Q: What does r2SCAN give for the Y₄RuCd (110) surface in F-43m?
A: The surface energy σ is 1.1 J/m2.